With PBEsol, we obtain for the solute Cu on the (111) surface of Co (Fm-3m) (unreconstructed, with the B step (close-packed, with a triangular microfacet), on the vicinal (332) surface with terraces 11.3 Å wide, one Cu per 7.3 Å of step, with Cu attached to the step as an adatom) a Cu magnetic moment of 0.1 Bohr magnetons.
With RPBE on rescaled r2SCAN geometries, we obtain for a free-standing 1.04 nm thick (111) film of AuAl2 (Fm-3m) (9 atomic layers, both faces Al-terminated and cut 0.87 Å above the next Au layer, 300 K, current along [1-21]) (remark: not checked against measurements) a G_ball/W of 9.38 G₀/nm, a ballistic conductance per unit area of 0.689 ×10¹⁵ S/m², a bulk-normalized ballistic conductance per area of 0.947 and a CRTA conductivity divided by the bulk value at identical τ of 0.638.
With HSE06, we obtain for P on Si's site next to P on Si's site in Si2N2O (Cmc21) (charge -1, spin 1/2, about C1 symmetry, nucleus: Si with 1 O at 1.62 Å and 3 N at 1.71 to 1.74 Å, 2.63 Å from the atom with the most spin) (remark: this charge is never the stable one; the isotropic part lacks core polarization) a ²⁹Si Fermi contact term of -9.66 MHz and a ²⁹Si dipolar hyperfine coupling T (A∥ = a_iso + 2T) of -1.23 MHz.
With HSE06, we obtain for Zr-site Ru in monoclinic O₂Zr (P2₁/c) (charge 0, spin 1, about C1 symmetry, nucleus: Zr with 7 O at 2.05 to 2.26 Å, 3.17 Å from the atom with the most spin) (remark: hardly checked against measurements for such a metal; the isotropic part is numerically unsure by about 3 MHz; the isotropic part lacks core polarization) a ⁹¹Zr isotropic hyperfine coupling constant of -10.6 MHz.
With PBEsol, we obtain for the band of the antisymmetric Si-C stretch of CH3 bonded to Si (mixed with the motion of the slab's own bonds; rock of CH3 bonded to Si; 2 modes per cell) at the reacting site before the step O-SiMe3* + SiCl4 → O-SiCl3* + SiMe3Cl (earlier: SiMe3(NMe2) binds at O-H and loses NMe2 as HNMe2) on hydroxylated α-cristobalite SiO₂(101) (single silanols, 4.9 OH/nm²) (supercell cross-section 1.6 nm²) a ⟨d⟩ of the stretching bonds of 1.864 Å.
Calculations on Ti on Al's site next to interstitial H in wurtzite AlN (P63mc) (net spin 1 μB at charge +1 and 0 μB at charge 0, in a metastable form at charge 0) with HSE06 (remark: one charge is never the lowest (negative U); a lower electronic state was found; such values missed their lab check) yield a FWHM at 0 K of the luminescence from hole capture by a centre of charge 0 of 0.54 eV.
Calculations on a surface Hf atom (bonded to 6 O; 0.9 Å below the adsorbate-free surface's top heavy atom) beside reacted HCOOH (split into CHO2 (on Hf) and H (on O)) on bare monoclinic HfO2(001) (coverage 0.95 per nm²) with PBEsol ΔSCF on r2SCAN+rVV10 geometries (remark: its lab check passed, but had no case like this; the surface is metastable, as it has a lower form; other products may be lower; less sure for a transition metal in a compound) yield a Hf 4f7/2 core-level shift with respect to the substrate line of 0.04 eV.
With optB88-vdW on rev-vdW-DF2 geometries, we obtain for an ordered monolayer of the carboxylic acid C13H23F3O2 (R-COOH → RCOO* + ½ H2, R = 12,12,12-trifluorododecyl) on (111) face of bare nickel (molecular coverage 4.81 nm⁻², 1 per periodic cell) (remark: not checked against measurements; uncertain by about 0.2 μB) a change in the ferromagnetic slab's spin magnetic moment on monolayer formation of 0.2 μB per molecule.
Calculations on an O atom (bonded to 4 Zn; 3.72 Å from the defect) at an O vacancy holding one H (charge -1; as H on metal; the missing O was bonded to 1 Ga and 3 Zn; nearest metals Ga at 1.7 Å, Zn at 1.8 Å, Zn at 2.3 Å, Zn at 2.6 Å and Zn at 3.1 Å) in amorphous Ga-Zn oxide (Ga:Zn = 1:5) with r2SCAN (remark: not checked against measurements; a learned potential made the glass; it may ionize in a larger cell; metals trap two of the electrons, and in HSE06 such forms are almost never as stable as charge +1; without the cell's charged background, about 0.2 eV higher per unit of positive charge; with the core hole its sign may differ) yield an initial-state O 1s core-level shift (CLS) from the mean O binding energy in the defect-free film of -0.17 eV and an initial-state chemical shift of the O 1s XPS binding energy from the same atom's defect-free value of -0.06 eV.
Calculations on gaseous CoO(OH)2 (name: dihydroxooxocobalt) with binary-encounter-Bethe (BEB) theory on G0W0 levels//ωB97X-D3(BJ) (remark: not checked against measurements) yield a maximum total electron-impact ionization cross section of 8.94 Å² and an electron energy at the ionization cross section maximum of 106 eV.
Calculations on Se-site O paired with a vacancy on the W sublattice in 2H-Se₂W (2H polytype, at the measured lattice, charge -3, Cs symmetry, local vibrational mode: the highest of 4) with RPBE yield a harmonic frequency ω of 580 1/cm.
With r2SCAN+rVV10, we obtain for initially bare amorphous Al2O3, after replacing 0.9 O per nm² by 2 Br each (1.11 nm² cell) (remark: a rebuilt layer, which a real surface needn't reach; from a provisional projection; one patch of a glass that a learned potential made) an arithmetic mean of the Br-Al ICOHP over added Br atoms bonded to 1 Al of -7.31 eV and an average covalent bond order ICOBI between Br and Al for newly added Br bonded to 1 Al of 0.98.